| compound | symmetry | system | functional | remark | result |
|---|---|---|---|---|---|
| cubic Ni5O8 | F-43m | - | PBEsol+SOC | - | density of states within about 0.4 eV of the Fermi energy 0.456 states/eV per atom; largest local spin magnetic moment μ_spin 1.025 μB; magnitude of the largest atomic orbital magnetic moment 0.091 μB |
| trigonal Ti2CrRuN4 | P3m1 | on the lattice of Mo2CrRuN4 | rMS-RPBEl | - | density of states within about 0.2 eV of the Fermi energy 0.634 states/eV per atom |
| tetragonal SrHg3Ga | I4mm | - | GAM | doubtful: it relaxed to a cell whose proportions differ from the given one's by over 8% | formation energy 0.04 eV atom⁻¹ |
| trigonal SnPdTe3Se | P3m1 | - | OFR2 | - | density of states within about 0.2 eV of the Fermi energy 0.415 states/eV per atom |
| trigonal CoNi3SiGe | P3m1 | at 6 GPa | GGA-PBEsol | - | volume 10.6 Å³/atom |
| tetragonal Zr2CoPtCu2In2 | P-4m2 | - | MACE-MPA-0 (machine-learned potential) | - | bulk modulus B 131 GPa |
| MnFe5Ni2 | P4/mmm | - | GGA-PBEsol | - | magnetic moment per atom 1.87 μB per atom |
| TaMoCo3Cu | R3m | - | SOGGA11 | - | density of states within about 0.2 eV of the Fermi energy 1.724 states/eV per atom; spin polarization ratio near the Fermi energy -18.01 %; largest local spin magnetic moment μ_spin 0.535 μB |